Ga$_5$As$_4$Sb [Imm2] ((010) biaxial strain, ε$_∥$ = +1.5%, ε$_⊥$ = 0) was studied in PBEsol, where its ⟨σ$_∥$⟩ (tension positive) equals 2.197 GPa.
Within PBE, InGaO$_3$ [R32] ((0001) biaxial strain, ε$_∥$ = -2.25%, ε$_⊥$ = 0) is found to have a ⟨σ$_∥$⟩ (tension positive) of -11.13 GPa.